Computed values

Mo2Ru2CN (Imm2); optB88-vdW; density of states N(E) averaged over approximately E_F ± 0.2 eV 0.680 states/eV per atom